Simulation summary

Compound, Case, Functional, Energy of the S = 3/2 state relative to the S = 5/2 state [kJ/mol], Energy of the S = 1/2 state relative to the S = 5/2 state [kJ/mol]
gaseous Mn(C2H12B2N)2 (C2H12B2N has SMILES [BH3-][N+]([BH3-])(C)C), from the crystalline phase in I-42d with Z_prim = 4, r²SCAN on an unrelaxed geometry taken from a crystal, 176, 208